First-principles data

r2SCAN run on Sc₂ZrN₃ (P-3m1), neutral vacant Zr site, Zr-rich limit finished: energy of formation = 4.03 eV
r2SCAN run on NbSiSb (P4/nmm), neutral vacant Si site, Si-rich limit finished: energy of formation = 2.49 eV